Simulation summary

Be2Mn2Al3Rh5Se16 [P2]
functional: r2SCAN
highest magnetic moment on any atom: 4.15 Bohr magnetons
net magnetization: 0.00 T
energy gain of the FM state over the most stable alternative spin configuration: -30 meV per magnetic atom

Sr3NbO5 [P4/mmm]
functional: r²SCAN+rVV10
remark: the magnetic order is undecided
highest magnetic moment on any atom: 0.31 Bohr magnetons
net magnetization: 0.00 T
magnitude of the spin polarisation of the Fermi-level density of states: 0.00 %
energy gain of the FM state over the most stable alternative spin configuration: -1 meV per magnetic atom